Calculated properties

formula  symmetry  system  functional  upper cut-off frequency enclosing 50% of the integrated spectral thermal conductivity κ(ω) [1/cm]  upper cut-off frequency enclosing 90% of the integrated spectral thermal conductivity κ(ω) [1/cm]
monoclinic Ca3Hf2ZrN6  C2/m, no. 12  T = 300 K  r2SCAN  80  292